First-principles data

the reaction CH3OH* + O* → CH3O* + OH* on Mo(321) by harmonic transition-state theory on rev-vdW-DF2 (remark: this method missed its lab check on barriers; a lower minimum lies just before the saddle; no saddle was found on the path) -> log10 of the forward rate coefficient in s⁻¹ per surface site at 200 °C, for unit coverages of the reactants 13.0, log10 of the forward rate coefficient in s⁻¹ per surface site at 300 °C, for unit coverages of the reactants 13.1, log10 of the forward rate coefficient in s⁻¹ per surface site at 400 °C, for unit coverages of the reactants 13.1
breakdown of CHCC already adsorbed on ruthenium (10-15) into CH* and C2* by harmonic transition-state theory on RPBE//rev-vdW-DF2 -> log10 of the forward rate constant in s⁻¹ at 200 °C 0.7, log10 of the forward rate constant in s⁻¹ at 300 °C 2.9, log10 of the forward rate constant in s⁻¹ at 400 °C 4.4, common logarithm of the rate constant of the back reaction in s⁻¹ per site, at 300 °C and unit coverages -1.5
reaction HiPr-amd* → iPr-amd* + H* on Cu(111), HiPr-amd: N,N'-diisopropylacetamidine, iPr-amd: N,N'-diisopropylacetamidinate by harmonic transition-state theory on RPBE//rev-vdW-DF2 (remark: the reactant is unbound in this method, so this means little) -> log10 of the forward rate constant in s⁻¹ at 200 °C 0.4, log10 of the forward rate constant in s⁻¹ at 300 °C 2.6, log10 of the forward rate constant in s⁻¹ at 400 °C 4.1
the reaction cyclo[C(CH2CH3)CH2CH2CHCH]* → EtCpH* + H* on Rh(111), EtCpH: 1-ethylcyclopentadiene by harmonic transition-state theory on rev-vdW-DF2 (remark: this method missed its lab check on barriers) -> log10 of the forward rate constant in s⁻¹ at 200 °C 10.0, log10 of the forward rate constant in s⁻¹ at 300 °C 10.5, log10 of the forward rate constant in s⁻¹ at 400 °C 10.8, common logarithm of the rate constant of the back reaction in s⁻¹ per site, at 300 °C and unit coverages 6.3
*Ta(CH3)2 → *Ta(CH2)(CH3) + *H on Al3Ta(110) (Al-terminated) by harmonic transition-state theory on r2SCAN+rVV10//rev-vdW-DF2 (remark: the same calculation in rev-vdW-DF2 missed its lab check on barriers; the barrier may be too low, as DFT didn't follow the whole path) -> log10 of the forward rate constant in s⁻¹ at 200 °C 7.1, log10 of the forward rate constant in s⁻¹ at 300 °C 8.0, log10 of the forward rate constant in s⁻¹ at 400 °C 8.6, common logarithm of the rate constant of the back reaction in s⁻¹ per site, at 300 °C and unit coverages 10.2
*SiF3 → *SiF2 + *F on Mo3Si(110) (Si-terminated) by harmonic transition-state theory on RPBE//rev-vdW-DF2 -> log10 of the forward rate constant in s⁻¹ at 200 °C 7.5, log10 of the forward rate constant in s⁻¹ at 300 °C 8.4, log10 of the forward rate constant in s⁻¹ at 400 °C 9.0, common logarithm of the rate constant of the back reaction in s⁻¹ per site, at 300 °C and unit coverages 10.9
reaction Ti(C6H6)* → Ti* + C6H6* on Si-terminated C54-TiSi2(111) by harmonic transition-state theory on RPBE//rev-vdW-DF2 (remark: only an estimate, as no saddle converged) -> log10 of the forward rate constant in s⁻¹ at 200 °C 0.9, log10 of the forward rate constant in s⁻¹ at 300 °C 3.1, log10 of the forward rate constant in s⁻¹ at 400 °C 4.6, common logarithm of the rate constant of the back reaction in s⁻¹ per site, at 300 °C and unit coverages 11.7
SiCl2F2_ad → SiClF2_ad + Cl_ad on δ-Ni2Si (100) (Ni-terminated, axes b < a < c) by harmonic transition-state theory on r2SCAN+rVV10//rev-vdW-DF2 (remark: the same calculation in rev-vdW-DF2 missed its lab check on barriers) -> log10 of the forward rate constant in s⁻¹ at 200 °C 9.3, log10 of the forward rate constant in s⁻¹ at 300 °C 9.9, log10 of the forward rate constant in s⁻¹ at 400 °C 10.2, common logarithm of the rate constant of the back reaction in s⁻¹ per site, at 300 °C and unit coverages 0.1, log10 of the reactive sticking probability at 300 °C 0.0